Simulation summary

When Li3Ni5O10 (space group P1) is calculated with HSE06 (remark: without scattering by spins, k-mesh untested), the lattice thermal conductivity along a at 300 K by the Boltzmann equation in HSE06 is 12.10 W/(m K), the lattice thermal conductivity along b at 300 K by the Boltzmann equation in HSE06 is 5.88 W/(m K), the lattice thermal conductivity along c at 300 K by the Boltzmann equation in HSE06 is 6.99 W/(m K), the mean lattice thermal conductivity with one isotope of each element at 300 K by the Boltzmann equation in HSE06 is 9.39 W/(m K) and the lattice thermal conductivity in its best direction at 300 K by the Boltzmann equation in HSE06 is 13.37 W/(m K).
When MgBeTe2 (space group I-42d) is calculated with HSE06, the lattice thermal conductivity along a at 300 K by the Boltzmann equation in HSE06 is 16.94 W/(m K), the lattice thermal conductivity along b at 300 K by the Boltzmann equation in HSE06 is 16.94 W/(m K), the lattice thermal conductivity along c at 300 K by the Boltzmann equation in HSE06 is 14.77 W/(m K), the free path beyond which half of the heat is carried at 300 K by the Boltzmann equation in HSE06 is 102.1 nm, the mean lattice thermal conductivity with one isotope of each element at 300 K by the Boltzmann equation in HSE06 is 18.58 W/(m K) and the share of the heat-carrying phonons' scattering that is by four-phonon collisions at 300 K by the Boltzmann equation in HSE06 is 14.0 %.
When Ca4CdS5 (space group R3m) is calculated with HSE06, the lattice thermal conductivity along a at 300 K by the Boltzmann equation in HSE06 is 7.87 W/(m K), the lattice thermal conductivity along b at 300 K by the Boltzmann equation in HSE06 is 7.87 W/(m K), the lattice thermal conductivity along c at 300 K by the Boltzmann equation in HSE06 is 2.78 W/(m K), the free path beyond which half of the heat is carried at 300 K by the Boltzmann equation in HSE06 is 20.6 nm, the mean lattice thermal conductivity with one isotope of each element at 300 K by the Boltzmann equation in HSE06 is 6.25 W/(m K) and the share of the heat-carrying phonons' scattering that is by four-phonon collisions at 300 K by the Boltzmann equation in HSE06 is 10.9 %.
We ran HSE06 on α-SmB3O6 and found that its lattice thermal conductivity along a at 300 K by the Boltzmann equation in HSE06 is 5.03 W/(m K), its lattice thermal conductivity along b at 300 K by the Boltzmann equation in HSE06 is 2.02 W/(m K), its lattice thermal conductivity along c at 300 K by the Boltzmann equation in HSE06 is 2.41 W/(m K), its free path beyond which half of the heat is carried at 300 K by the Boltzmann equation in HSE06 is 4.2 nm, its mean lattice thermal conductivity with one isotope of each element at 300 K by the Boltzmann equation in HSE06 is 4.03 W/(m K) and its share of the heat-carrying phonons' scattering that is by four-phonon collisions at 300 K by the Boltzmann equation in HSE06 is 12.9 %.
We ran HSE06 on Ho2TeSe2 (space group Immm) and found that its lattice thermal conductivity along a at 300 K by the Boltzmann equation in HSE06 is 3.85 W/(m K), its lattice thermal conductivity along b at 300 K by the Boltzmann equation in HSE06 is 3.63 W/(m K), its lattice thermal conductivity along c at 300 K by the Boltzmann equation in HSE06 is 2.14 W/(m K), its free path beyond which half of the heat is carried at 300 K by the Boltzmann equation in HSE06 is 20.7 nm, its mean lattice thermal conductivity with one isotope of each element at 300 K by the Boltzmann equation in HSE06 is 3.24 W/(m K) and its share of the heat-carrying phonons' scattering that is by four-phonon collisions at 300 K by the Boltzmann equation in HSE06 is 23.4 %.
When clinopyroxene CaNiGe2O6 is calculated with HSE06 (remark: without scattering by spins), the lattice thermal conductivity along a at 300 K by the Boltzmann equation in HSE06 is 4.41 W/(m K), the lattice thermal conductivity along b at 300 K by the Boltzmann equation in HSE06 is 3.80 W/(m K), the lattice thermal conductivity along c at 300 K by the Boltzmann equation in HSE06 is 6.26 W/(m K), the mean lattice thermal conductivity with one isotope of each element at 300 K by the Boltzmann equation in HSE06 is 4.93 W/(m K) and the lattice thermal conductivity in its best direction at 300 K by the Boltzmann equation in HSE06 is 6.48 W/(m K).
We ran HSE06 on ordered Cd0.2Zn0.8O (space group P3m1) and found that its lattice thermal conductivity along a at 300 K by the Boltzmann equation in HSE06 is 19.19 W/(m K), its lattice thermal conductivity along b at 300 K by the Boltzmann equation in HSE06 is 19.19 W/(m K), its lattice thermal conductivity along c at 300 K by the Boltzmann equation in HSE06 is 7.85 W/(m K), its free path beyond which half of the heat is carried at 300 K by the Boltzmann equation in HSE06 is 47.9 nm, its mean lattice thermal conductivity with one isotope of each element at 300 K by the Boltzmann equation in HSE06 is 16.48 W/(m K) and its share of the heat-carrying phonons' scattering that is by four-phonon collisions at 300 K by the Boltzmann equation in HSE06 is 12.2 %.
We ran HSE06+D3 on Te2SeO7 (space group Pmn2_1) and found that its lattice thermal conductivity along a at 300 K by the Boltzmann equation in HSE06 is 1.49 W/(m K), its lattice thermal conductivity along b at 300 K by the Boltzmann equation in HSE06 is 1.34 W/(m K), its lattice thermal conductivity along c at 300 K by the Boltzmann equation in HSE06 is 2.29 W/(m K), its share of the heat-carrying phonons' scattering that is by four-phonon collisions at 300 K by the Boltzmann equation in HSE06 is 14.9 %, its lattice thermal conductivity in its best direction at 300 K by the Boltzmann equation in HSE06 is 2.29 W/(m K) and its free path beyond which half of the heat is carried at 300 K by the Boltzmann equation in HSE06 is 16.4 nm.
When CuGa2AsTe2 (space group I-4m2) is calculated with HSE06, the lattice thermal conductivity along a at 300 K by the Boltzmann equation in HSE06 is 13.80 W/(m K), the lattice thermal conductivity along b at 300 K by the Boltzmann equation in HSE06 is 13.80 W/(m K), the lattice thermal conductivity along c at 300 K by the Boltzmann equation in HSE06 is 7.54 W/(m K), the free path beyond which half of the heat is carried at 300 K by the Boltzmann equation in HSE06 is 105.9 nm, the mean lattice thermal conductivity with one isotope of each element at 300 K by the Boltzmann equation in HSE06 is 12.04 W/(m K) and the share of the heat-carrying phonons' scattering that is by four-phonon collisions at 300 K by the Boltzmann equation in HSE06 is 14.7 %.
When AgBTe2 (space group I-42d) is calculated with HSE06, the lattice thermal conductivity along a at 300 K by the Boltzmann equation in HSE06 is 1.71 W/(m K), the lattice thermal conductivity along b at 300 K by the Boltzmann equation in HSE06 is 1.71 W/(m K), the lattice thermal conductivity along c at 300 K by the Boltzmann equation in HSE06 is 1.36 W/(m K), the free path beyond which half of the heat is carried at 300 K by the Boltzmann equation in HSE06 is 25.5 nm, the mean lattice thermal conductivity with one isotope of each element at 300 K by the Boltzmann equation in HSE06 is 1.63 W/(m K) and the share of the heat-carrying phonons' scattering that is by four-phonon collisions at 300 K by the Boltzmann equation in HSE06 is 14.3 %.
When TlPrTe2 (space group R-3m) is calculated with HSE06, the lattice thermal conductivity along a at 300 K by the Boltzmann equation in HSE06 is 0.93 W/(m K), the lattice thermal conductivity along b at 300 K by the Boltzmann equation in HSE06 is 0.93 W/(m K), the lattice thermal conductivity along c at 300 K by the Boltzmann equation in HSE06 is 0.64 W/(m K), the free path beyond which half of the heat is carried at 300 K by the Boltzmann equation in HSE06 is 11.3 nm, the mean lattice thermal conductivity with one isotope of each element at 300 K by the Boltzmann equation in HSE06 is 0.83 W/(m K) and the share of the heat-carrying phonons' scattering that is by four-phonon collisions at 300 K by the Boltzmann equation in HSE06 is 20.9 %.
We ran HSE06 on stannite CuZn2InSe4 and found that its lattice thermal conductivity along a at 300 K by the Boltzmann equation in HSE06 is 7.77 W/(m K), its lattice thermal conductivity along b at 300 K by the Boltzmann equation in HSE06 is 7.77 W/(m K), its lattice thermal conductivity along c at 300 K by the Boltzmann equation in HSE06 is 8.06 W/(m K), its free path beyond which half of the heat is carried at 300 K by the Boltzmann equation in HSE06 is 117.5 nm, its mean lattice thermal conductivity with one isotope of each element at 300 K by the Boltzmann equation in HSE06 is 7.96 W/(m K) and its share of the heat-carrying phonons' scattering that is by four-phonon collisions at 300 K by the Boltzmann equation in HSE06 is 14.1 %.
When Ba4TiO6 (space group R-3c) is calculated with HSE06, the lattice thermal conductivity along a at 300 K by the Boltzmann equation in HSE06 is 1.70 W/(m K), the lattice thermal conductivity along b at 300 K by the Boltzmann equation in HSE06 is 1.70 W/(m K), the lattice thermal conductivity along c at 300 K by the Boltzmann equation in HSE06 is 2.09 W/(m K), the free path beyond which half of the heat is carried at 300 K by the Boltzmann equation in HSE06 is 12.7 nm, the mean lattice thermal conductivity with one isotope of each element at 300 K by the Boltzmann equation in HSE06 is 1.84 W/(m K) and the share of the heat-carrying phonons' scattering that is by four-phonon collisions at 300 K by the Boltzmann equation in HSE06 is 10.7 %.
We ran HSE06 on Cu3InO6 (space group Cmmm) (remark: without scattering by spins, k-mesh untested) and found that its lattice thermal conductivity along a at 300 K by the Boltzmann equation in HSE06 is 13.08 W/(m K), its lattice thermal conductivity along b at 300 K by the Boltzmann equation in HSE06 is 11.49 W/(m K), its lattice thermal conductivity along c at 300 K by the Boltzmann equation in HSE06 is 14.15 W/(m K), its mean lattice thermal conductivity with one isotope of each element at 300 K by the Boltzmann equation in HSE06 is 12.99 W/(m K) and its lattice thermal conductivity in its best direction at 300 K by the Boltzmann equation in HSE06 is 14.15 W/(m K).
When Lu2(CN2)3 (space group R-3c) is calculated with HSE06, the lattice thermal conductivity along a at 300 K by the Boltzmann equation in HSE06 is 3.34 W/(m K), the lattice thermal conductivity along b at 300 K by the Boltzmann equation in HSE06 is 3.34 W/(m K), the lattice thermal conductivity along c at 300 K by the Boltzmann equation in HSE06 is 5.53 W/(m K), the free path beyond which half of the heat is carried at 300 K by the Boltzmann equation in HSE06 is 28.3 nm, the mean lattice thermal conductivity with one isotope of each element at 300 K by the Boltzmann equation in HSE06 is 4.07 W/(m K) and the share of the heat-carrying phonons' scattering that is by four-phonon collisions at 300 K by the Boltzmann equation in HSE06 is 35.3 %.
When AgZn2GaS4 (space group I-42m) is calculated with HSE06, the lattice thermal conductivity along a at 300 K by the Boltzmann equation in HSE06 is 5.93 W/(m K), the lattice thermal conductivity along b at 300 K by the Boltzmann equation in HSE06 is 5.93 W/(m K), the lattice thermal conductivity along c at 300 K by the Boltzmann equation in HSE06 is 5.45 W/(m K), the free path beyond which half of the heat is carried at 300 K by the Boltzmann equation in HSE06 is 136.4 nm, the mean lattice thermal conductivity with one isotope of each element at 300 K by the Boltzmann equation in HSE06 is 5.84 W/(m K) and the share of the heat-carrying phonons' scattering that is by four-phonon collisions at 300 K by the Boltzmann equation in HSE06 is 21.8 %.
When SrCa2O3 (space group P-3m1) is calculated with HSE06, the lattice thermal conductivity along a at 300 K by the Boltzmann equation in HSE06 is 9.17 W/(m K), the lattice thermal conductivity along b at 300 K by the Boltzmann equation in HSE06 is 9.17 W/(m K), the lattice thermal conductivity along c at 300 K by the Boltzmann equation in HSE06 is 7.80 W/(m K), the free path beyond which half of the heat is carried at 300 K by the Boltzmann equation in HSE06 is 29.2 nm, the mean lattice thermal conductivity with one isotope of each element at 300 K by the Boltzmann equation in HSE06 is 8.78 W/(m K) and the share of the heat-carrying phonons' scattering that is by four-phonon collisions at 300 K by the Boltzmann equation in HSE06 is 6.8 %.
We ran HSE06 on Mg2AsN3 (space group Cmc2_1) and found that its lattice thermal conductivity along a at 300 K by the Boltzmann equation in HSE06 is 40.43 W/(m K), its lattice thermal conductivity along b at 300 K by the Boltzmann equation in HSE06 is 42.17 W/(m K), its lattice thermal conductivity along c at 300 K by the Boltzmann equation in HSE06 is 50.98 W/(m K), its free path beyond which half of the heat is carried at 300 K by the Boltzmann equation in HSE06 is 145.6 nm, its mean lattice thermal conductivity with one isotope of each element at 300 K by the Boltzmann equation in HSE06 is 45.80 W/(m K) and its share of the heat-carrying phonons' scattering that is by four-phonon collisions at 300 K by the Boltzmann equation in HSE06 is 2.3 %.
We ran HSE06 on dolomite-type CaSn(BO3)2 and found that its lattice thermal conductivity along a at 300 K by the Boltzmann equation in HSE06 is 12.66 W/(m K), its lattice thermal conductivity along b at 300 K by the Boltzmann equation in HSE06 is 12.66 W/(m K), its lattice thermal conductivity along c at 300 K by the Boltzmann equation in HSE06 is 7.21 W/(m K), its free path beyond which half of the heat is carried at 300 K by the Boltzmann equation in HSE06 is 51.3 nm, its mean lattice thermal conductivity with one isotope of each element at 300 K by the Boltzmann equation in HSE06 is 11.15 W/(m K) and its share of the heat-carrying phonons' scattering that is by four-phonon collisions at 300 K by the Boltzmann equation in HSE06 is 4.0 %.
We ran HSE06 on CaZnOS (space group P6_3mc) and found that its lattice thermal conductivity along a at 300 K by the Boltzmann equation in HSE06 is 7.14 W/(m K), its lattice thermal conductivity along b at 300 K by the Boltzmann equation in HSE06 is 7.14 W/(m K), its lattice thermal conductivity along c at 300 K by the Boltzmann equation in HSE06 is 5.34 W/(m K), its free path beyond which half of the heat is carried at 300 K by the Boltzmann equation in HSE06 is 20.8 nm, its mean lattice thermal conductivity with one isotope of each element at 300 K by the Boltzmann equation in HSE06 is 6.67 W/(m K) and its share of the heat-carrying phonons' scattering that is by four-phonon collisions at 300 K by the Boltzmann equation in HSE06 is 8.7 %.
When CuGa2AsSe2 (space group I-4m2) is calculated with HSE06, the lattice thermal conductivity along a at 300 K by the Boltzmann equation in HSE06 is 9.75 W/(m K), the lattice thermal conductivity along b at 300 K by the Boltzmann equation in HSE06 is 9.75 W/(m K), the lattice thermal conductivity along c at 300 K by the Boltzmann equation in HSE06 is 6.22 W/(m K), the free path beyond which half of the heat is carried at 300 K by the Boltzmann equation in HSE06 is 119.3 nm, the mean lattice thermal conductivity with one isotope of each element at 300 K by the Boltzmann equation in HSE06 is 8.68 W/(m K) and the share of the heat-carrying phonons' scattering that is by four-phonon collisions at 300 K by the Boltzmann equation in HSE06 is 13.0 %.
When BeGeN2 (space group Pna21) is calculated with HSE06, the lattice thermal conductivity along a at 300 K by the Boltzmann equation in HSE06 is 68.43 W/(m K), the lattice thermal conductivity along b at 300 K by the Boltzmann equation in HSE06 is 72.25 W/(m K), the lattice thermal conductivity along c at 300 K by the Boltzmann equation in HSE06 is 71.92 W/(m K), the free path beyond which half of the heat is carried at 300 K by the Boltzmann equation in HSE06 is 316.4 nm, the mean lattice thermal conductivity with one isotope of each element at 300 K by the Boltzmann equation in HSE06 is 83.49 W/(m K) and the share of the heat-carrying phonons' scattering that is by four-phonon collisions at 300 K by the Boltzmann equation in HSE06 is 1.0 %.
When PbGa4O8 (space group C2/m) is calculated with HSE06, the lattice thermal conductivity along a at 300 K by the Boltzmann equation in HSE06 is 6.06 W/(m K), the lattice thermal conductivity along b at 300 K by the Boltzmann equation in HSE06 is 12.62 W/(m K), the lattice thermal conductivity along c at 300 K by the Boltzmann equation in HSE06 is 8.04 W/(m K), the free path beyond which half of the heat is carried at 300 K by the Boltzmann equation in HSE06 is 41.2 nm, the mean lattice thermal conductivity with one isotope of each element at 300 K by the Boltzmann equation in HSE06 is 8.89 W/(m K) and the share of the heat-carrying phonons' scattering that is by four-phonon collisions at 300 K by the Boltzmann equation in HSE06 is 7.4 %.
We ran HSE06 on Cu2HgIn2S5 (space group Cm) and found that its lattice thermal conductivity along a at 300 K by the Boltzmann equation in HSE06 is 1.58 W/(m K), its lattice thermal conductivity along b at 300 K by the Boltzmann equation in HSE06 is 2.33 W/(m K), its lattice thermal conductivity along c at 300 K by the Boltzmann equation in HSE06 is 1.71 W/(m K), its free path beyond which half of the heat is carried at 300 K by the Boltzmann equation in HSE06 is 58.6 nm, its mean lattice thermal conductivity with one isotope of each element at 300 K by the Boltzmann equation in HSE06 is 1.88 W/(m K) and its share of the heat-carrying phonons' scattering that is by four-phonon collisions at 300 K by the Boltzmann equation in HSE06 is 27.6 %.
When HfAsTe (space group Immm) is calculated with HSE06 (remark: without scattering by electrons; metallic, and in good metals electrons carry most of the heat; the lattice part leaves out scattering by electrons, so may be too high), the lattice thermal conductivity along a at 300 K by the Boltzmann equation in HSE06 is 15.26 W/(m K), the lattice thermal conductivity along b at 300 K by the Boltzmann equation in HSE06 is 16.27 W/(m K), the lattice thermal conductivity along c at 300 K by the Boltzmann equation in HSE06 is 11.27 W/(m K), the mean lattice thermal conductivity with one isotope of each element at 300 K by the Boltzmann equation in HSE06 is 15.09 W/(m K) and the lattice thermal conductivity in its best direction at 300 K by the Boltzmann equation in HSE06 is 16.27 W/(m K).
When Sr6ZrO8 (space group Fm-3m) is calculated with HSE06, the lattice thermal conductivity along a at 300 K by the Boltzmann equation in HSE06 is 4.47 W/(m K), the lattice thermal conductivity along b at 300 K by the Boltzmann equation in HSE06 is 4.47 W/(m K), the lattice thermal conductivity along c at 300 K by the Boltzmann equation in HSE06 is 4.47 W/(m K), the free path beyond which half of the heat is carried at 300 K by the Boltzmann equation in HSE06 is 40.0 nm, the mean lattice thermal conductivity with one isotope of each element at 300 K by the Boltzmann equation in HSE06 is 4.48 W/(m K) and the share of the heat-carrying phonons' scattering that is by four-phonon collisions at 300 K by the Boltzmann equation in HSE06 is 6.2 %.
When BiAl2S4 (space group P4/nnc) is calculated with HSE06, the lattice thermal conductivity along a at 300 K by the Boltzmann equation in HSE06 is 3.78 W/(m K), the lattice thermal conductivity along b at 300 K by the Boltzmann equation in HSE06 is 3.78 W/(m K), the lattice thermal conductivity along c at 300 K by the Boltzmann equation in HSE06 is 7.43 W/(m K), the free path beyond which half of the heat is carried at 300 K by the Boltzmann equation in HSE06 is 61.6 nm, the mean lattice thermal conductivity with one isotope of each element at 300 K by the Boltzmann equation in HSE06 is 5.03 W/(m K) and the share of the heat-carrying phonons' scattering that is by four-phonon collisions at 300 K by the Boltzmann equation in HSE06 is 7.8 %.
When LiNiRhF6 (space group P4_2nm) is calculated with HSE06 (remark: without scattering by spins), the lattice thermal conductivity along a at 300 K by the Boltzmann equation in HSE06 is 5.88 W/(m K), the lattice thermal conductivity along b at 300 K by the Boltzmann equation in HSE06 is 5.88 W/(m K), the lattice thermal conductivity along c at 300 K by the Boltzmann equation in HSE06 is 6.49 W/(m K), the mean lattice thermal conductivity with one isotope of each element at 300 K by the Boltzmann equation in HSE06 is 6.12 W/(m K) and the lattice thermal conductivity in its best direction at 300 K by the Boltzmann equation in HSE06 is 6.49 W/(m K).
We ran HSE06 on GeO (space group P2_12_12_1) and found that its lattice thermal conductivity along a at 300 K by the Boltzmann equation in HSE06 is 2.71 W/(m K), its lattice thermal conductivity along b at 300 K by the Boltzmann equation in HSE06 is 2.67 W/(m K), its lattice thermal conductivity along c at 300 K by the Boltzmann equation in HSE06 is 2.86 W/(m K), its free path beyond which half of the heat is carried at 300 K by the Boltzmann equation in HSE06 is 17.8 nm, its mean lattice thermal conductivity with one isotope of each element at 300 K by the Boltzmann equation in HSE06 is 2.79 W/(m K) and its share of the heat-carrying phonons' scattering that is by four-phonon collisions at 300 K by the Boltzmann equation in HSE06 is 5.2 %.
When ZnMo8O10 (space group I41md) is calculated with HSE06 (remark: k-mesh untested; metallic, and in good metals electrons carry most of the heat; the lattice part leaves out scattering by electrons, so may be too high), the lattice thermal conductivity along a at 300 K by the Boltzmann equation in HSE06 is 12.61 W/(m K), the lattice thermal conductivity along b at 300 K by the Boltzmann equation in HSE06 is 12.61 W/(m K), the lattice thermal conductivity along c at 300 K by the Boltzmann equation in HSE06 is 12.87 W/(m K), the mean lattice thermal conductivity with one isotope of each element at 300 K by the Boltzmann equation in HSE06 is 13.07 W/(m K) and the lattice thermal conductivity in its best direction at 300 K by the Boltzmann equation in HSE06 is 12.87 W/(m K).
When Mg3V2O8 (space group R-3m) is calculated with HSE06, the lattice thermal conductivity along a at 300 K by the Boltzmann equation in HSE06 is 6.51 W/(m K), the lattice thermal conductivity along b at 300 K by the Boltzmann equation in HSE06 is 6.51 W/(m K), the lattice thermal conductivity along c at 300 K by the Boltzmann equation in HSE06 is 8.38 W/(m K), the free path beyond which half of the heat is carried at 300 K by the Boltzmann equation in HSE06 is 25.2 nm, the mean lattice thermal conductivity with one isotope of each element at 300 K by the Boltzmann equation in HSE06 is 7.18 W/(m K) and the share of the heat-carrying phonons' scattering that is by four-phonon collisions at 300 K by the Boltzmann equation in HSE06 is 5.7 %.
We ran HSE06 on Ca2V3O8 (space group C2/m) (remark: without scattering by spins, k-mesh untested) and found that its lattice thermal conductivity along a at 300 K by the Boltzmann equation in HSE06 is 4.96 W/(m K), its lattice thermal conductivity along b at 300 K by the Boltzmann equation in HSE06 is 4.73 W/(m K), its lattice thermal conductivity along c at 300 K by the Boltzmann equation in HSE06 is 5.70 W/(m K), its mean lattice thermal conductivity with one isotope of each element at 300 K by the Boltzmann equation in HSE06 is 5.14 W/(m K) and its lattice thermal conductivity in its best direction at 300 K by the Boltzmann equation in HSE06 is 5.72 W/(m K).